DFT results

According to DFT-LDA, PdNi (R-3m) has a D(E) averaged from about 0.4 eV below to about 0.4 eV above EF of 1.538 states/eV per atom, an electron spin polarization in an energy window around EF of -56.06 % and a maximum site-projected spin moment of 0.746 Bohr magnetons.
According to DFT-LDA, P incorporated on the S sublattice in hexagonal ZrSSe (P63mc) (1 in 8) (remark: doubtful) has a D(E) averaged from about 0.4 eV below to about 0.4 eV above EF of 0.364 states/eV per atom.
According to GGA-PBEsol, trigonal Ga3N2P (P3m1) has a D(E) averaged from about 0.4 eV below to about 0.4 eV above EF of 0.061 states/eV per atom.
According to GGA-PBEsol, Zn incorporated on the Rh sublattice (site 1 of 3) in trigonal Ru2Rh3Co3 (P3m1) (16.7% Zn) (remark: doubtful) has a D(E) averaged from about 0.4 eV below to about 0.4 eV above EF of 1.190 states/eV per atom, an electron spin polarization in an energy window around EF of -17.95 % and a total magnetic moment per cell of 10.63 Bohr magnetons.
At the GGA-PBE level, a freestanding sheet of NbWS2TeSe (remark: doubtful) shows a D(E) averaged from about 0.4 eV below to about 0.4 eV above EF of 0.497 states/eV per atom.
According to GGA-PBEsol, Li incorporated on the Mg sublattice in cubic Mg3Sc (Pm-3m) (1 in 24) has a D(E) averaged from about 0.4 eV below to about 0.4 eV above EF of 0.876 states/eV per atom.
According to r2SCAN+rVV10, orthorhombic CoAgSiGe (Pmc21) has a D(E) averaged from about 0.4 eV below to about 0.4 eV above EF of 0.399 states/eV per atom.
At the rSCAN level, Si incorporated on the Ga sublattice in tetragonal InGaSe2 (P4/mmm) (25% Si) shows a D(E) averaged from about 0.4 eV below to about 0.4 eV above EF of 0.346 states/eV per atom.
At the r²SCAN level, orthorhombic YNb2V4Sn6 (C222) shows a D(E) averaged from about 0.4 eV below to about 0.4 eV above EF of 0.534 states/eV per atom and an excess enthalpy over a mechanical mixture of P6/mmm YNb6Sn6 and P6/mmm YV6Sn6 of 16.47 meV atom⁻¹.
At the GGA-PBE level, monoclinic LaMn2Ir2As12 (C2/m) shows a D(E) averaged from about 0.4 eV below to about 0.4 eV above EF of 0.272 states/eV per atom, an electron spin polarization in an energy window around EF of -72.18 % and a maximum site-projected spin moment of 0.659 Bohr magnetons.
According to GGA-PBEsol, Hf incorporated on the Y sublattice in monoclinic Mg2YB6 (P2/m) (1 in 4) has a D(E) averaged from about 0.4 eV below to about 0.4 eV above EF of 0.185 states/eV per atom.
At the GGA-PBE level, neutral N on the C site in tetragonal ZrNbCN (P4/mmm) (32-atom cell) shows a D(E) averaged from about 0.4 eV below to about 0.4 eV above EF of 0.379 states/eV per atom.